Computed values

amorphous oxide of In and Ga in the atomic ratio 2:1, O atom (bonded to 3 In at 2.02 to 2.14 Å), defect-free, quenched sample 2 | HSE06 on r2SCAN geometries (remark: such values missed their lab check; a learned potential made the glass) | nuclear quadrupole coupling constant C_Q of ¹⁷O 6.51 MHz
substitutional Mo at the Co site 0.1 Å below the Co/Si-terminated CoSi(100) surface | r2SCAN+rVV10 on rescaled rev-vdW-DF2 geometries (remark: the same calculation in rev-vdW-DF2 missed its lab check on pure metals; the slab may have a lower magnetic state) | solute segregation energy (zero at the corresponding site 4.3 Å deep, negative where this site is more stable) -0.92 eV
a free-standing (111) film of 3 cation layers cut from polar orthorhombic (Pca21) HfO2, polar axis c, with 1 × (F⁻ added on the positive face and O replaced by F on the negative face) per 45 Å² cell | r2SCAN+rVV10 (remark: not checked against measurements) | cation Bader charge averaged over cation layer 1 (layer 1 at the positive polar face) 2.66 e | cation Bader charge averaged over cation layer 2 (layer 1 at the positive polar face) 2.67 e | cation Bader charge averaged over cation layer 3 (layer 1 at the positive polar face) 2.65 e
SiFI2* on Si-terminated TaSi2(10-12) | r2SCAN+rVV10//rev-vdW-DF2 (remark: the same calculation in rev-vdW-DF2 missed its lab check; some starts fell apart, so it may be short-lived) | reaction energy of formation from gaseous HF, SiH4, HI and H2 -3.90 eV
pyrite-type PtBi2 (Pa-3), r2SCAN structure | PBEsol (remark: without dispersion, so weakly bound layers or chains may lie too far apart) | ρλ at constant λ 26.7 ×10⁻¹⁶ Ω m²
third transition state in the aqueous cleavage of the Si-O bond of SiF3-OSi(NH2)3 (a cluster model of silicon oxynitride) by HF2⁻, 3 further explicit waters, etchant at 1 mol/L, associative path; at this point: 3 H transfers | ωB97M-V/SMD//B3LYP-D4 | Wiberg bond order (WBO) of the silicon–oxygen bond to the leaving group 0.54 | IAO charge on the central Si atom 1.95 e | IAO charge on the leaving O -1.03 e
clean W(110), reaction Ta(NtBu)(NMe2)3 → Ta(NtBu)(NMe2)2* + NMe2* (Ta(NtBu)(NMe2)3 = (tert-butylimido)tris(dimethylamido)tantalum) at a full inhibitor layer of aniline (bound by aniline → C6H6N* + ½ H2; 2.0 per nm²), less one molecule per cell,, 1.48 nm² cell | r2SCAN+rVV10 (remark: not checked against measurements; an unconfirmed saddle) | transition-state energy relative to the separated reactants -2.32 eV | activation barrier relative to the adsorbed state 0.16 eV | inhibitor-induced shift in transition-state energy (inhibited minus uninhibited surface, each at its best site) 2.00 eV
rebonded SB steps on clean Si(001)-(2×1), reaction Ge2H6(g) → Ge2H5* + H* (dissociative adsorption) at two neighbouring rebonded atoms at a step's foot (bare Si and bare Si), 4.73 nm² cell | transition-state theory on HSE06-D3(BJ)//r2SCAN+rVV10 (remark: r2SCAN+rVV10 missed its lab check on barriers; the steps were kept buckled, though a level form with spins is lower in some methods) | log10 of the reaction rate per free site in s⁻¹ from the gas at 1 Torr and 1000 °C 4.4
gaseous BBr3, 10 Pa in 100 Pa of N2 | unimolecular rate theory on PBE0-D3(BJ) (remark: the same calculation in ωB97M-V missed its lab check on main-group rates) | log₁₀ k_uni,tot (s⁻¹), upper bound for one-step decomposition at T = 100 °C -42.7 | log₁₀ k_uni,tot (s⁻¹), upper bound for one-step decomposition at T = 200 °C -31.0 | log₁₀ k_uni,tot (s⁻¹), upper bound for one-step decomposition at T = 300 °C -23.5 | log₁₀ k_uni,tot (s⁻¹), upper bound for one-step decomposition at T = 400 °C -18.2
tetragonal MoSi2 (molybdenum disilicide) (I4/mmm, No. 139) | r2SCAN (remark: not checked against measurements) | bulk ballistic conductance per unit area along [1-10] at room temperature 0.113 ×10¹⁵ S/m²
oxygen vacancy with 2 incorporated hydrogen atoms near the interface of amorphous SiO2 on amorphous InGaZnO4, 1.3 Å into the amorphous InGaZnO4 from interface 1 | TASK (remark: one site in one model; the glass itself may hold the carrier; the passivant doesn't stay bonded at the defect; includes a wider rearrangement of the stack; an unsure charge correction; the same calculation in HSE06 missed its lab check) | trap energy ET − EV for the +4/+2 transition, with respect to the a-InGaZnO4 valence band 1.57 eV
H/Ru(0001) (1 ML, fcc hollow), surface Ru atom (bonded to 2 H and 9 Ru; level with the adsorbate-free surface's top heavy atom; one of 3 alike) beside reacted SiMe3(NEt2) (turned into C7H20NSi (with H from the slab, with no bond to the surface)), coverage 0.99 per nm² | r2SCAN+rVV10 (remark: other products may be lower) | minimum Ru–H bond length 1.88 Å | distance from Ru to its farthest bonded H neighbor 1.89 Å | shortest Ru–Ru bond length 2.59 Å | longest Ru–Ru bond 2.72 Å
gaseous 2,3-dimethyl-1,3-butadiene (dmbd), C atom (bonded to 3 H and C; one of 2 alike), isolated molecule | r2SCAN on r2SCAN+rVV10 geometries | ground-state QTAIM charge of C 0.01 e | Bader atomic charge q(C) in the core-hole final state, hole charge counted -1.14 e
CH3CH(CH3)N_ads → CH3C(CH3)N_ads + H_ads on silicon-terminated NiSi2(111) | optB88-vdW//rev-vdW-DF2 (remark: the same calculation in rev-vdW-DF2 missed its lab check) | reaction barrier measured from the adsorbed reactant 0.59 eV
θ-TaN(0001), with a full layer of NH in the places of the next N | RPBE (remark: an idealized termination) | work function Φ 2.87 eV
amorphous phase of Si2N2O, one H2 molecule, at one cell's bottleneck, in a ring of 5 Si, 3 N and 2 O atoms, centred 1.5 Å from the nearest atom of the undisturbed glass, closest contact H to O 1.89 Å | transition-state theory on r2SCAN+rVV10 (remark: not checked against measurements; a learned potential made the glass; uncertain by an order of magnitude or more; a real film may be far more permeable) | log₁₀ gas permeability in mol·m/(m²·s·Pa), that cell, dilute limit, 25 °C -48.6 | log₁₀ gas permeability in mol·m/(m²·s·Pa), that cell, dilute limit, 200 °C -35.6 | log₁₀ gas permeability in mol·m/(m²·s·Pa), that cell, dilute limit, 400 °C -29.0 | log₁₀ gas permeability in mol·m/(m²·s·Pa), that cell, dilute limit, 900 °C -22.3
gas-phase reaction CrBr2 → CrBr + Br | a collision-limit estimate on PBE0-D3(BJ) (remark: not checked against measurements) | log10 of the upper limit to the high-pressure-limit rate constant (s⁻¹) at 200 °C -17.7 | log10 of the upper limit to the high-pressure-limit rate constant (s⁻¹) at 300 °C -11.9 | log10 of the upper limit to the high-pressure-limit rate constant (s⁻¹) at 400 °C -7.8
cubic Co (cobalt) (Fm-3m, No. 225), isolated [111] wire in vacuum, 0.56 nm in diameter,, 14 atoms per repeat | r2SCAN on rescaled PBEsol geometries (remark: not checked against measurements) | energy ΔE above the bulk crystalline phase (T = 0 K) 1.390 eV atom⁻¹ | (E − E_bulk)/A at 0 K (A the nominal surface area) 2.90 J/m^2
methylated a-SiO2 representing SiOCH, with surface densities of 2.8 nm⁻² for Si-CH3 and 1.4 nm⁻² for OH, reaction [C4H9O3P]H* + HfCl4 → [C4H9O3P]HfCl3* + HCl at a full inhibitor layer of butylphosphonic acid (bound by BuPO3H2 + OH* → PC4H10O3* + H2O; 0.7 per nm²), 1.45 nm² cell, gas at 10 Pa | transition-state theory on r2SCAN+rVV10 (remark: not checked against measurements; no saddle was found; one patch of a glass that a learned potential made; the products lie above the transition state; the slab may have a lower form; with estimated vibrations) | base-10 logarithm of the reactive sticking coefficient, 250 °C 0.0
Al(C2H5)(CH3) adsorbed on Al-terminated Al3Ta(110) | rev-vdW-DF2 | shortest adsorbate-to-substrate Al–Ta bond distance 2.86 Å | shortest bond between an Al atom of the adsorbate and an Al atom of the surface 3.03 Å | d_max(Al-C) within the adsorbate 2.01 Å | C–C bond length in the adsorbate 1.54 Å
a-InGaZnO (In:Ga:Zn = 3:1:2), Ga atom (neighbours O at 1.87, 1.92, 1.93, 1.95 and 2.00 Å; nearest metal In at 2.97 Å), defect-free, quenched sample 6 | HSE06 ΔSCF on r2SCAN geometries (remark: not checked against measurements; a learned potential made the glass) | Ga 2p core-level binding energy shift relative to the Ga average in the defect-free film -0.09 eV
gaseous GeFCl, name: chlorofluorogermylene | ωB97M-V//ωB97X-D3(BJ) | Cl 3p AO contribution to the ionized MO (vertical ionization) 39 % | Ge 4s AO contribution to the ionized MO (vertical ionization) 30 % | Ge 4p AO contribution to the ionized MO (vertical ionization) 17 % | F 2p AO contribution to the ionized MO (vertical ionization) 12 % | r_rms of the orbital vacated on vertical ionisation 1.8 Å
vdW stack of 5 MoSe2 monolayers ordered AbA/BcB/AbA/BcB/AbA from the bottom up, sites lettered from the bottom, anions in capitals | rev-vdW-DF2 (remark: not checked against measurements) | vacuum-aligned VBM (upper-side vacuum) -5.191 eV | CBM energy referenced to the top-surface vacuum level -4.282 eV
cubic CoSi2 (cobalt disilicide) (Fm-3m, No. 225), 0.2 at.% excess Si | PBEsol + transition-state theory with r2SCAN vibrations (remark: the same calculation in r2SCAN missed its lab check on diffusion in compounds; the vibrations may not be converged with the k-points; a lower path may exist) | log10 of the mass-transport (non-tracer) diffusion coefficient of Si in cm²/s at 100 °C -39.1 | log10 of the mass-transport (non-tracer) diffusion coefficient of Si in cm²/s at 300 °C -27.0 | log10 of the mass-transport (non-tracer) diffusion coefficient of Si in cm²/s at 400 °C -23.6